DFT results

| crystal | symmetry | case | functional | remark | result |
|---|---|---|---|---|---|
| Si on Mo's site in a stack of amorphous Al2O3 between Mo(110) electrodes | - | interface 1, first electrode layer from the oxide, 3 aluminum and 10 molybdenum neighbours, N = 8.9×10¹³ cm⁻² | HSE06 | one site in one model | Bader partial charge of Si -0.77 e |
| third intermediate in the aqueous cleavage of the Si-N bond of Si(NH2)3-N(SiH3)2 (a cluster model of silicon nitride) by H2SO4 | - | 3 further explicit waters, etchant at 1 mol/L, its parts already together, associative path; at this point: adduct | ωB97M-V/SMD//B3LYP-D4 | - | Wiberg bond order between the central Si and the leaving N 0.74; IAO charge on the central Si atom 1.76 e; IAO-derived partial atomic charge on the N being displaced -1.34 e; new-bond Si–O Wiberg index 0.82 |
| metallic rhodium | No. 225 | substitutional W (Rh site) at the 1/2⟨110⟩ dislocation of edge character, Burgers vector b = 1/2⟨110⟩, ξ = ⟨112⟩, glide on (111), linear defect density of 1 per 9.3 Å | r2SCAN on PBEsol geometries | this method missed its lab check in other metals | defect–dislocation binding energy, positive for attraction 0.30 eV |
| methylated amorphous SiO2 (a model of SiOCH), with 2.8 Si-CH3 and 1.4 OH per nm² | - | trichloro(cyclopentadienyl)hafnium adsorbed, 1.45 nm² cell | transition-state theory on ωB97M-V//r2SCAN+rVV10 | not checked against measurements; one patch of a glass that a learned potential made; the slab may have a lower form | E$_a$(molecular desorption, 250 °C) in the Arrhenius rate law 0.78 eV; log10 of the rate coefficient for molecular desorption in s⁻¹ at 150 °C 9.4; log10 of the rate coefficient for molecular desorption in s⁻¹ at 250 °C 11.1; log10 of the rate coefficient for molecular desorption in s⁻¹ at 350 °C 12.3; log10 of the rate coefficient for molecular desorption in s⁻¹ at 450 °C 13.2 |
| Si(111), with one H on each top Si atom | - | etch step (*Si)Si(OH)3 + HF(g) → *SiH + SiF(OH)3(g) (HF breaking the last Si-Si back bond; once the site has reacted with 2 H2O), 1.15 nm² cell | transition-state theory on HSE06-D3(BJ)//r2SCAN+rVV10 | r2SCAN+rVV10 missed its lab check on barriers | log10 of the reaction rate per free site (s⁻¹) from the gas at 1 Torr and 25 °C -19.1; log10 of the reaction rate per free site (s⁻¹) from the gas at 1 Torr and 250 °C -9.9; log10 of the reaction rate per free site (s⁻¹) from the gas at 1 Torr and 600 °C -5.0; log10(k/s⁻¹) from the adsorbed state at 25 °C -16.8; log10(k/s⁻¹) from the adsorbed state at 250 °C -4.4; log10(k/s⁻¹) from the adsorbed state at 600 °C 2.3 |
| ordered PbZr$_{0.5}$Ti$_{0.5}$O$_3$ | No. 160 | Cr at the Zr position | DD-RSH-CAM | a further charge may be stable; this method missed its lab check | upper limit of the stable charge-state range 2 e; lowest stable defect charge state -1 e |
| GaMe3 adsorbed on TiN(111), with a full layer of O in the places of the next N | - | 1.08 intact molecules per nm² | rev-vdW-DF2 | not checked against measurements; an idealized termination; at best metastable, as a reacted form is lower in r2SCAN+rVV10 | adsorption energy (negative if bound) -0.48 eV |
| a free-standing (011) film of 6 cation layers cut from polar orthorhombic (Pca21) ZrO2 | - | polar axis c, 1×2 cell, with 1 × (O²⁻ added on the positive face and O²⁻ taken off on the negative face) per 76 Å² cell | r2SCAN+rVV10 | not checked against measurements | σ$_{surf}$ along the 5.27 Å cell vector (tension-positive convention) -0.80 N/m; in-plane surface stress normal to the 5.27 Å lattice vector (positive = tensile) 5.05 N/m; surface shear stress magnitude along the 5.27 Å cell vector 0.54 N/m |
| initially clean Al(110) after adsorption of 1.1 S atoms per nm² | - | reaction H2S(g) → S(surface) + H2(g), simulation cell with a 0.90 nm² cross-section parallel to the surface | RPBE//r2SCAN+rVV10 | r2SCAN+rVV10 missed its lab check | mean energy change of the reaction on going from zero to this coverage -1.39 eV |
| V at the coincidence interface of Cu(111) with β-Si3N4(0001) | - | most stable interstitial site, one solute atom per 0.50 nm², matched at 9:1 surface cells, rotated by 0°, Si3N4 strained by -0.3% and -0.3% | r2SCAN | not checked against measurements; an idealized interface, with no sites tried inside the Si3N4 | solute binding energy relative to a substitutional site in bulk Cu, negative if bound -0.47 eV |
| dissociative attachment process e + ZrCl(NH$_2$) → Cl + Zr(NH$_2$)⁻ in the gas phase | - | - | ωB97M-V//ωB97X-D3(BJ) | not checked against measurements; a ground state's spin is unsure | thermodynamic threshold energy at 0 K 4.70 eV |
| otherwise H-covered 3C-SiC(001)-2×1 | - | band of the C-C stretch of CH bonded to C and Si (one mode per cell) at the reacting site after the step C2H2(g) → C2H2* (at the two atoms of one dimer (bare Si and bare Si)), cell covering 1.5 square nanometres | rev-vdW-DF2 | not checked against measurements; the product may have lower forms | infrared intensity I$_⊥$ (per cell, field perpendicular to the surface plane) 0.1 km/mol |
| atomic hydrogen adsorbed on iridium (111) with iodine preadsorbed at 3.9 atoms/nm² | - | 1.03 nm² of surface per periodic cell | r2SCAN+rVV10//rev-vdW-DF2 | the same calculation in rev-vdW-DF2 missed its lab check on clean surfaces | H$_2$(g)-referenced formation energy -0.56 eV; adsorption energy penalty vs. the clean surface (positive = weaker binding) 0.06 eV |
| gas-phase reaction InMe2Et → InMe2 + Et | - | - | a collision-limit estimate on ωB97M(2)//PBE0-D3(BJ) | not checked against measurements | common logarithm of an upper bound on the high-pressure-limit rate constant in s⁻¹ at 200 °C -8.6; common logarithm of an upper bound on the high-pressure-limit rate constant in s⁻¹ at 300 °C -3.8; common logarithm of an upper bound on the high-pressure-limit rate constant in s⁻¹ at 400 °C -0.4 |
| Hacac adsorbed on Al/Rh-terminated RhAl(110) | - | Hacac: acetylacetone (enol) | rev-vdW-DF2 | - | minimum adsorbate–surface C–Rh distance 2.20 Å; minimum adsorbate–surface O–Al distance 1.88 Å; longest C-C bond length in the adsorbate 1.52 Å; longest carbon-oxygen bond length in the adsorbate 1.49 Å |
| a-Al$_2$O$_3$ (7.2 OH/nm²) | - | F atom (in a molecule with no bond to the surface; bonded to C; one of 3 alike) of intact adsorbed CF3COOH, at a coverage of 0.90/nm² | PBEsol ΔSCF on r2SCAN+rVV10 geometries | its lab check passed, but had no case like this; one small patch, and a learned potential made the glass; the surface is metastable, as it has a lower form; at best metastable, as a reacted form is lower | binding energy E$_b$ of the fluorine 1s level with respect to the vacuum level of the surface without adsorbates (calibrated to one measured line) 693.47 eV |
| the reaction Al(C2H5)3I* → Al(C2H5)3* + I* on Al-terminated Al3Ti(110) | - | - | optB88-vdW//rev-vdW-DF2 | the same calculation in rev-vdW-DF2 missed its lab check; only an estimate, as no saddle converged; a reactant or product has no intact minimum | forward activation barrier from the adsorbed reactant 0.30 eV |
| Mo(CO)2(NO)* dissociation into Mo(CO)(NO)* and CO* on Mo(110) | - | - | harmonic transition-state theory on rev-vdW-DF2 | this method missed its lab check on barriers; the barrier may be far too high, as the path may not begin at the reactant's lowest pose | log10 of the forward rate constant in s⁻¹ at 200 °C 7.3; log10 of the forward rate constant in s⁻¹ at 300 °C 8.3; log10 of the forward rate constant in s⁻¹ at 400 °C 9.1; log₁₀(k_−1/s⁻¹), reverse step, per site with θ = 1 for each reacting adsorbate, T = 300 °C 8.3 |
| layered hexagonal Al$_{0.75}$Sc$_{0.25}$N doped with 8.33 cat% Ga, held flat | - | Al$_{32}$Sc$_{12}$Ga$_4$N$_{48}$ SQS supercell, one configuration, coherent with wurtzite (0001) at -3% biaxial strain | HSE06 on r2SCAN+rVV10 geometries | not checked against measurements | energy above the wurtzite film 548.5 meV per formula unit |
| chlorinated rutile TiO2(110), with 2.6 terminal Cl and 2.6 bridging Cl per nm² | - | surface Ti atom (bonded to 6 O; 2.3 Å below the surface's top heavy atom) | HSE06 ΔSCF on r2SCAN+rVV10 geometries | its lab check passed, but had no case like this; the substrate's Ti line converged slowly; less sure for a transition metal in a compound | Ti 2p3/2 binding energy shift relative to the substrate peak -0.60 eV |
| amorphous InGaZnO$_4$ quenched at 270 K/ps | - | O atom (bonded to 2 In and 1 Zn; 3.05 Å from the defect) at interstitial H (charge +1; as a hydroxyl; nearest metals Zn at 2.5 Å, In at 2.8 Å, In at 2.8 Å, Ga at 3.0 Å and In at 3.1 Å) | LAK on r2SCAN geometries | such values missed their lab check; a learned potential made the glass | nuclear quadrupole coupling constant C_Q of ¹⁷O 5.27 MHz |
| Si(OSiH$_3$)$_3$-SiH$_3$ in water | - | initial state, bond at the dash not yet attacked | B3LYP-D4/C-PCM | - | interatomic distance r(Si-Si) for the bond to the departing group 2.328 Å |
| the first intermediate in the aqueous cleavage of the Si-O bond of Si(OSi(OH)3)2F-OSi(OH)3 (a cluster model of SiO2) by water (helped by H3PO4) | - | 3 further explicit waters, etchant at 1 mol/L, associative path; at this point: adduct | ωB97M-V/SMD//B3LYP-D4 | - | Wiberg bond order between the central Si and the leaving O 0.69; IAO charge on the central Si atom 1.96 e; IAO-derived partial atomic charge on the O being displaced -1.02 e |
| pristine (010) facet of Pnma NiSi (smallest lattice constant b) | - | O atom (bonded to 2 Si of the surface) of reacted NO (split into N (on Ni and Si) and O (on Si)), at a coverage of 0.89/nm² | RPBE ΔSCF on r2SCAN+rVV10 geometries | not checked against measurements; the thin slab distorts; the surface is metastable, as it has a lower form; other products may be lower | shift in O 1s core ionisation energy (binding energy plus adsorbate-free surface work function) relative to oxygen attached to 2 H in H$_2$O gas -4.96 eV |